Formula	Symmetry	Method	Result	measured
starkeyite (MgSO4·4H2O)	-	r2SCAN+rVV10 shifted to the HSE06 gap	index of refraction for 589 nm light polarized perpendicular to the bc-plane 1.51; RI at 589 nm (along c) 1.53; refractive index at 589 nm for light polarized along b 1.53	refractive index 1.49 (leonhardtite (starkeyite), at 589 nm, least principal value)
Fr2NaLaBr6	#225	r2SCAN+rVV10	E_above_hull 4 meV atom⁻¹; mass per unit volume 4.75 g/cm3; spin-orbit-corrected formation energy per atom -2.096 eV/atom	-
HfGeMoO6	#102	r2SCAN+U	maximum spin moment within an atomic sphere 1.12 Bohr magnetons; energy of the lowest competing magnetic order relative to the lowest altermagnetic order -9.0 meV per magnetic atom	-
Tl2SeS2	#36	r2SCAN+rVV10	me* along a 0.20 mₑ; electron m* (∥ c) 0.25 mₑ; electron effective mass me* along the b direction 0.84 mₑ	-